Calculated properties

* clean GaAs(001)-β2(2×4), reaction SiH4(g) → SiH3* + H* (dissociative adsorption) at the two atoms of one dimer (bare As and bare As), the dimer is a top one, 2.55 nm² cell: HSE06-D3(BJ)//r2SCAN+rVV10 (remark: r2SCAN+rVV10 missed its lab check on barriers; a lower path may exist) activation barrier (from the adsorbed state) 2.12 eV, transition-state energy (relative to the separated reactants) 1.65 eV, reverse barrier 1.26 eV, overall barrier (largest rise from any state to a later one) 2.12 eV
* H-terminated Si(111) with one H per top-layer Si atom, etch step (*Si)2SiF2 + HF(g) + H2O(g) → (*Si)SiF3 + *SiH + H2O(g) (HF breaking the Si-Si back bond, with H2O as the proton's relay; once the site has reacted with 1 HF), 1.15 nm² cell: rev-vdW-DF2//r2SCAN+rVV10 (remark: r2SCAN+rVV10 missed its lab check on barriers; a lower path may exist) activation barrier (from the adsorbed state) 1.40 eV, transition-state energy (relative to the separated reactants) 0.69 eV, reverse barrier (from the adsorbed products) 1.93 eV
* methylated a-SiO2 (SiOCH model) with 2.8 Si-CH3 and 1.4 OH per nm², reaction O-H* + HfCp(OMe)3 → O-Hf(OMe)3* + CpH (HfCp(OMe)3 = (cyclopentadienyl)trimethoxohafnium), 1.45 nm² cell: rev-vdW-DF2//r2SCAN+rVV10 (remark: r2SCAN+rVV10 missed its lab check on barriers; one patch of a glass that a learned potential made; the slab may have a lower form) activation barrier (from the adsorbed state) 0.89 eV, transition-state energy (relative to the separated reactants) -0.03 eV
* amorphous Al2O3 surface bearing 7.2 OH groups per nm², reaction O-H* + hexyne → O-(hexyne·H)* (hexyne = 3-hexyne), 1.11 nm² cell: ωB97M-V//r2SCAN+rVV10 (remark: r2SCAN+rVV10 missed its lab check on barriers; a lower path may exist; includes a surface proton's move; one patch of a glass that a learned potential made; the slab has a lower form) activation barrier (from the adsorbed state) 2.13 eV
* clean Mo(110) surface, reaction BuCHCH2 → C6H11* + H* (by C-H scission; BuCHCH2 = 1-hexene), 1.12 nm² cell: optB88-vdW//r2SCAN+rVV10 (remark: r2SCAN+rVV10 missed its lab check on barriers) activation barrier (from the adsorbed state) 0.52 eV, transition-state energy (relative to the separated reactants) -1.42 eV
* β-Si3N4(0001) surface with 6.0 NH2 groups and 6.0 NH groups per nm², etch step (*N)2(*NH)SiH + H2O(g) → (*N)2(*NH)Si(OH) + H2(g) (H2O replacing H), 1.50 nm² cell: RPBE//r2SCAN+rVV10 (remark: r2SCAN+rVV10 missed its lab check on barriers) activation barrier (from the adsorbed state) 2.15 eV, transition-state energy (relative to the separated reactants) 2.01 eV, reverse barrier (from the adsorbed products) 2.94 eV
* clean Ge(001)-(2×1) with a top layer of Si, reaction SiHCl3(g) → SiHCl2* + Cl* (dissociative adsorption; the two halves go to facing atoms of two dimer rows) at whichever two nearby dimer atoms give the lowest path (bare Si and bare Si), 2.56 nm² cell: HSE06-D3(BJ)//r2SCAN+rVV10 (remark: r2SCAN+rVV10 missed its lab check on barriers; a barrierless path may exist) activation barrier (from the adsorbed state) 0.25 eV, transition-state energy (relative to the separated reactants) -0.46 eV, reverse barrier 1.49 eV, overall barrier (largest rise from any state to a later one) 0.25 eV
* bare Cu(111), reaction PhNMe2 → C8H10N* + H* (by C-H scission; PhNMe2 = N,N-dimethylaniline), 0.88 nm² cell: r2SCAN+rVV10 (remark: this method missed its lab check on barriers) activation barrier (from the adsorbed state) 1.17 eV, transition-state energy (relative to the separated reactants) -0.15 eV
* amorphous TiO2 surface bearing 4.1 OH groups per nm², reaction SiMe3(NMe2) → SiMe3* + NMe2* (SiMe3(NMe2) = (dimethylamino)trimethylsilane), 1.46 nm² cell: r2SCAN+rVV10 (remark: this method missed its lab check on barriers; one patch of a glass that a learned potential made) activation barrier (from the adsorbed state) 0.91 eV, transition-state energy (relative to the separated reactants) -0.31 eV
* clean Ir(111) surface, etch step SF6(g) → 3 F (each on 1 Ir) + SF3 (near the surface, with no covalent bond to it), where the SF3 is held as a cation (SF6 breaking its S-F bond), 1.02 nm² cell: RPBE//r2SCAN+rVV10 (remark: not checked against measurements; a structure isn't fully relaxed) activation barrier (from the adsorbed state) 0.90 eV, transition-state energy (relative to the separated reactants) 1.09 eV, reverse barrier 1.71 eV, overall barrier (largest rise from any state to a later one) 1.09 eV
* a-SiCN:H (21 at.% H, Si46N32C26H28), reaction Si-N + H2O → Si-OH + H-N of one molecule with one Si-N bond, at the bond with the lowest transition state found: rev-vdW-DF2 on r2SCAN+rVV10 geometries (remark: barely checked against measurements; the glass is a bond-switching model; this glass's gap and easiest reactions may be those of defects; probably about 0.2 eV too low, to judge by coupled cluster on molecules) activation barrier (from the molecule's lowest state beside the bond) 0.54 eV
* 4H-SiC(000-1) with all other surface sites terminated by H, reaction H(g) + F* → HF(g) (abstraction by a radical) at a surface C atom, a neighbouring C bears H, 0.98 nm² cell: r2SCAN+rVV10 (remark: this method missed its lab check on barriers) activation barrier (from the adsorbed state) 0.45 eV, transition-state energy (relative to the separated reactants) 0.38 eV, reverse barrier (from the adsorbed products) 2.48 eV, overall barrier (largest rise from any state to a later one, desorption included) 0.46 eV
* O-precovered Ru(0001) (θ = 0.25 ML, hcp hollows, 2×2 structure), reaction Hf(NEtMe)4 → Hf(NEtMe)3* + NEtMe* (Hf(NEtMe)4 = tetrakis(ethylmethylamido)hafnium), 1.01 nm² cell: r2SCAN+rVV10 (remark: this method missed its lab check on barriers; crowded by its periodic images) activation barrier (from the adsorbed state) 0.17 eV, transition-state energy (relative to the separated reactants) -2.94 eV
* otherwise clean (11-20)-oriented GaN surface, reaction H2(g) + CH3* → H* + CH4(g) (exchange with a surface group; the molecule's H atom bonds to the surface group's C atom, and the rest of the molecule stays on the surface) at a surface Ga atom, a neighbouring N bears H, 1.14 nm² cell: ωB97M-V//r2SCAN+rVV10 (remark: not checked against measurements; a state may be no true minimum) activation barrier (from the adsorbed state) 1.49 eV, overall barrier (largest rise from any state to a later one, desorption included) 1.49 eV
* Ge(111), with one H on each top Ge atom, etch step (*Ge)SiHF2 + HCl(g) → *GeH + SiHClF2(g) (HCl breaking the last Si-Ge back bond), 1.25 nm² cell: HSE06-D3(BJ)//r2SCAN+rVV10 (remark: r2SCAN+rVV10 missed its lab check on barriers) activation barrier (from the adsorbed state) 1.39 eV, transition-state energy (relative to the separated reactants) 1.16 eV, reverse barrier (from the adsorbed products) 1.96 eV
* amorphous HfO2 surface bearing 6.7 OH groups per nm², reaction O-H* + AlMe2(OiPr) → O-AlMe(OiPr)* + CH4 (AlMe2(OiPr) = isopropoxodimethylaluminium), 1.19 nm² cell: rev-vdW-DF2//r2SCAN+rVV10 (remark: r2SCAN+rVV10 missed its lab check on barriers; includes a rearrangement of the surface; one patch of a glass that a learned potential made) activation barrier (from the adsorbed state) 0.86 eV
* bare Pt(111), reaction Mo(cht)(CO)3 → Mo(cht)(CO)2* + CO* (Mo(cht)(CO)3 = tricarbonyl(cycloheptatriene)molybdenum), 1.07 nm² cell: rev-vdW-DF2//r2SCAN+rVV10 (remark: r2SCAN+rVV10 missed its lab check on barriers; a lower, reacted state exists; crowded by its periodic images; its electronic state is in doubt; the adsorbed molecule has a nearly broken bond) activation barrier (from the adsorbed state) 0.62 eV
* native oxide of molybdenum, modeled as amorphous MoO3 with 4.1 OH per nm², reaction Ru(tmm)(CO)3 → Ru(tmm)(CO)2* + CO (Ru(tmm)(CO)3 = tricarbonyl(trimethylenemethane)ruthenium) at a full inhibitor layer of (dimethylamino)trimethylsilane (bound by SiMe3(NMe2) + H* → SiC3H9* + C2H7N; 2.7 per nm²), less one molecule per cell,, 1.46 nm² cell: r2SCAN+rVV10 (remark: not checked against measurements; a structure isn't fully relaxed; from a constrained structure, not a true saddle; one patch of a glass that a learned potential made) activation barrier (from the adsorbed state) 1.95 eV
* amorphous phase of Hf2Si2O5N2, reaction Hf-N + H2O → Hf-OH + H-N of one molecule with one Hf-N bond, at one 2.08 Å bond picked as typical, with the attacked Hf bonded to 5 O and 2 N, and the leaving N to 1 Si and 2 Hf at angles of 106° and 122° to the bond: r2SCAN+rVV10 (remark: barely checked against measurements; a learned potential made the glass; other bonds change too; probably about 0.2 eV too low, to judge by coupled cluster on molecules; the search is unsure in glasses with a metal; includes the molecule's move from another atom, where it may react more easily; the attacked bond doesn't fully break) activation barrier (from the molecule's lowest state beside the bond) 1.67 eV
* amorphous phase of LaAlO3, reaction La-O + H2O → La-OH + H-O of one molecule with one La-O bond, at the bond with the lowest transition state found: r2SCAN on r2SCAN+rVV10 geometries (remark: barely checked against measurements; a learned potential made the glass; probably about 0.2 eV too low, to judge by coupled cluster on molecules; the search is unsure in glasses with a metal; the molecule may have easier ways to react; the attacked bond doesn't fully break) activation barrier (from the molecule's lowest state beside the bond) 0.04 eV
* amorphous Ta2O5 with 4.7 OH per nm², reaction Mo(NMe2)4 → Mo(NMe2)3* + NMe2* (with one of the surface's OH2 pulled off it and onto the Mo in the product's settled form; Mo(NMe2)4 = tetrakis(dimethylamido)molybdenum), 1.27 nm² cell: optB88-vdW//r2SCAN+rVV10 (remark: r2SCAN+rVV10 missed its lab check on barriers; from a constrained structure, not a true saddle; one patch of a glass that a learned potential made; the slab has a lower form) activation barrier (from the adsorbed state) -0.07 eV, transition-state energy (relative to the separated reactants) -1.85 eV
* clean TiN(100) surface, reaction [C3H7O]* + Ru(EtCp)2 → EtCp* + [C3H7O]Ru(EtCp) (Ru(EtCp)2 = bis(ethylcyclopentadienyl)ruthenium) at a full inhibitor layer of isopropanol (bound by iPrOH → C3H7O* + ½ H2; 5.0 per nm²), 1.78 nm² cell: optB88-vdW//r2SCAN+rVV10 (remark: not checked against measurements; from a constrained structure, not a true saddle; its electronic state is in doubt) activation barrier (from the adsorbed state) 8.93 eV
* otherwise hydrogen-covered Al0.25Ga0.75N(0001) surface, reaction NH3(g) + CH3* → NH2* + CH4(g) (exchange with a surface group; the molecule's H atom bonds to the surface group's C atom, and the rest of the molecule stays on the surface) at a surface Ga atom, H on three top atoms in four, a neighbouring Ga bears H, 1.04 nm² cell: rev-vdW-DF2//r2SCAN+rVV10 (remark: not checked against measurements; one random arrangement of the alloy) activation barrier (from the adsorbed state) 1.51 eV, transition-state energy (relative to the separated reactants) -0.33 eV, reverse barrier (from the adsorbed products) 0.21 eV
* AlN(10-10), with one NH2 on each top Al and one H on each top N, reaction N-AlMeCl* + NH3 → N-AlCl(NH2)* + CH4 (co-reactant's ligand exchange; following N-H* + AlMe2Cl → N-AlMeCl* + CH4; the grafted Al is bonded to one N and one NH2 of the surface), 0.93 nm² cell: ωB97M-V//r2SCAN+rVV10 (remark: r2SCAN+rVV10 missed its lab check on barriers) activation barrier (from the adsorbed state) 1.82 eV, transition-state energy (relative to the separated reactants) 1.39 eV, reverse barrier (from the adsorbed products) 2.67 eV, overall barrier (largest rise from any state to a later one, desorption included) 1.82 eV